Task: estimate the r²SCAN result for Ca6Cu2Sn7 [C2/m, #12].
Answer: electronic DOS at the Fermi energy 0.27 per eV per atom

Task: estimate the r²SCAN+rVV10 result for CsK3Na2Sb2 [P3m1, #156].
Answer: shortest Na–Sb distance 3.25 angstrom, shortest K–Sb distance 3.63 angstrom, closest K–K contact distance 3.64 angstrom, shortest K–Na distance 3.64 angstrom and shortest Cs–K distance 3.78 angstrom